DFT results

The (114) surface of Sc2TaC3 [Immm] was studied in DFT (r2SCAN), where its surface energy equals 1.7 J m⁻². The (201) surface of Ru2IrB2 [P4/mbm] was studied in DFT (r2SCAN), where its workfunction equals 5.0 eV. Within DFT (r2SCAN), Ba3Zr2O7 [I4/mmm] is found to have a volumetric mass density of 6.08 g/cm^3, an energy above the convex hull of competing phases of -1 meV atom⁻¹ and a cohesive energy of 6.59 eV atom⁻¹. Within DFT (r2SCAN), NbSnO4 [C2/c] is found to have a volumetric mass density of 5.97 g/cm^3, an energy above the convex hull of competing phases of 66 meV atom⁻¹ and a cohesive energy of 5.85 eV atom⁻¹. BiSb3Te3 [R-3m] was studied in r²SCAN+D4, where its average volume per atom equals 33 Å^3/atom. Within DFT (r2SCAN), Y2C3N6 [C2/m] is found to have an average volume per atom of 13 Å^3/atom. Within r²SCAN+rVV10, against HSE06's band edges, the Si_P defect in AgP15 [P-1] is found to have a depth ΔE of the deepest defect level from the closer of Ec and Ev of 0.74 eV, a defect acceptor level above the valence band edge of 0.74 eV, a classical capture barrier of 1.14 eV and a photon energy at the acceptor emission maximum of 0.78 eV. Within the study of doping limits (r²SCAN+rVV10, against HSE06's band edges), wurtzite InP is found to have a CBM energy minus n-type Fermi-level pinning energy of -0.77 eV and a p-type Fermi level limit above Ev of -0.57 eV. Within DFT (r2SCAN), the (131) surface of Ta2Ti4C5 [C2/m] is found to have a surface energy of 2.1 J m⁻². The (100) surface of Sm2BaSe4 [Pnma] was studied in r²SCAN+rVV10, where its surface energy equals 0.7 J m⁻². Within DFT (r2SCAN), Ba3O [R-3] is found to have a volumetric mass density of 4.37 g/cm^3, an energy above the convex hull of competing phases of 144 meV atom⁻¹, a cohesive energy of 3.49 eV atom⁻¹ and a density of states at the Fermi level of 0.93 per eV per atom. Within DFT (r2SCAN), the (001) surface of W2Al [P42/mnm] is found to have a workfunction of 4.2 eV.